Computed values

DFT-PBEsol predicts that B3P2As in Pmm2 has a maximum distance from B to its first-shell neighbors of 2.059 Å.